1. HfO2:Bi (6.25 cat%) in the monoclinic P21/c phase with compensating V_O on 1.56% of sites, 0 GPa, Hf30Bi2O63 quasirandom supercell, single configuration: r²SCAN+rVV10 CN_eff(Bi) 5.9, average length of bonds to Bi 2.286 angstrom, CN_eff(Hf) 6.7, average length of bonds to Hf 2.127 angstrom, CN_eff(O) 3.4, average length of bonds to O 2.132 angstrom